{"formula": "Sr2GeSe4", "sg": "Ama2", "xc": "DFT (r2SCAN)", "bulk modulus [GPa]": 31}
{"formula": "Cu₂GeSeS₂", "sg": "#9", "xc": "DFT (r2SCAN)", "bulk modulus [GPa]": 77}
{"formula": "Cu₂CoTeO₆", "sg": "#24", "xc": "r2SCAN+U+rVV10", "bulk modulus [GPa]": 171}
{"formula": "MgV5O12", "sg": "P1", "xc": "r2SCAN+U", "bulk modulus [GPa]": 69}
{"formula": "double perovskite Cs2AgAsCl6", "sg": "Fm-3m", "xc": "r2SCAN+rVV10", "bulk modulus [GPa]": 35}
{"formula": "scheelite HfGeO₄", "xc": "DFT (r2SCAN)", "bulk modulus [GPa]": 238, "measured": "bulk modulus 242 GPa"}
{"formula": "MgZnS₂", "sg": "#115", "xc": "r2SCAN+rVV10", "bulk modulus [GPa]": 70}
{"formula": "Rb₂Na₂TiO₄", "sg": "#121", "xc": "DFT (r2SCAN)", "bulk modulus [GPa]": 32}
{"formula": "KBa2O", "sg": "Cmme", "xc": "r2SCAN+rVV10", "bulk modulus [GPa]": 7}
{"formula": "Heusler Pd2MnSb", "sg": "Fm-3m", "xc": "DFT (r2SCAN)", "bulk modulus [GPa]": 133}
{"formula": "CaRh₂B₂", "sg": "#70", "xc": "DFT (r2SCAN)", "bulk modulus [GPa]": 162}
{"formula": "Pd₅ZnSe", "sg": "#123", "xc": "DFT (r2SCAN)", "bulk modulus [GPa]": 152}
{"formula": "Hf₃PSe₃", "sg": "#214", "xc": "r2SCAN+rVV10", "bulk modulus [GPa]": 87}
{"formula": "SnSe2", "sg": "Pa-3", "xc": "DFT (r2SCAN)", "bulk modulus [GPa]": 64}
{"formula": "Th7Ir3", "sg": "P63mc", "xc": "DFT (r2SCAN)", "bulk modulus [GPa]": 80}
{"formula": "Mn₅Ga₃", "sg": "#65", "xc": "DFT (r2SCAN)", "bulk modulus [GPa]": 79}